{"formula": "BaGeP2Se8", "sg": "C2/m", "xc": "AM05", "energy of formation [eV/atom]": -0.4}
{"formula": "MgZn3Se2Te2", "sg": "Amm2", "xc": "vdW-DF3-opt1", "energy of formation [eV/atom]": -0.6}